DFT-LDA run on TiLi2Ag2S4 (I-42m) finished: volume per atom = 19.4 Å³ per atom
r2SCAN+rVV10 run on Mo2PrSi2C (P4/mmm), (001) biaxial strain, ε∥ = -2.25%, ε⊥ = 0 (remark: 4f levels left out) finished: theoretical band gap = 0.00 eV